Calculated properties

With r²SCAN, we obtain for Ta5W4Cu (space group P4/mmm) a states at Fermi level with spin-orbit coupling of 0.85 per eV per atom and a cohesive energy with spin-orbit coupling of 7.22 eV/atom.

With HSE06, we obtain for LiLaNp$_{2}$O$_{8}$ (space group Cmmm, #65) a calculated band gap of 3.4 eV.

With r²SCAN, we obtain for Au$_{2}$AsP$_{2}$ (space group C2/m, #12) a bulk modulus of 89 GPa.

Calculations on Nb$_{2}$Ru$_{3}$Ga (space group P4/mmm, #123) with r²SCAN yield a plasma frequency of 3.90 eV, a rms Fermi velocity of 3.49 ×10⁵ m/s, a resistivity times mean free path of 13.1 ×10⁻¹⁶ Ω m², a lowest plasma frequency of 1.42 eV, a highest plasma frequency of 4.68 eV and a resistivity times mean free path along best axis of 9.32 ×10⁻¹⁶ Ω m².

Calculations on KDy(C$_{2}$O$_{4}$)(SO$_{4}$)·H$_{2}$O (space group P2$_{1}$/c, #14) with r2SCAN+rVV10 shifted to the HSE06 gap (remark: 4f levels left out) yield an onset of direct absorption at 1 per μm of 5.22 eV, a calculated onset above band gap of 0.16 eV, an onset of direct absorption at 10 per μm of 6.46 eV, a direct absorption at 589 nm of 0.00 per μm and an efficiency of an ideal solar cell 0.5 μm thick by direct absorption of 0.0 %.

Calculations on Ba4P2Se (space group I41/amd) with r2SCAN+rVV10 shifted to the HSE06 gap yield a refractive index at long wavelengths of 2.56, an electronic permittivity of 6.57, a refractive index at 589 nm of 3.27, a birefringence at long wavelengths of 0.112, a birefringence at 589 nm of 0.454 and an onset of direct absorption at 1 per μm of 1.82 eV.

With r2SCAN+rVV10, we obtain for C$_{10}$H$_{13}$NO$_{4}$ (space group P$\bar{1}$, #2) an electrons per atom (filled shells, N 2p) of 3.5 and a band centre from the valence band top (filled shells, N 2p) of -5.60 eV.

Calculations on EuTeO4 (space group P2) with r²SCAN yield a nearest neighbours (Te–O) of 1.89 Å and a nearest neighbours (Eu–O) of 2.36 Å.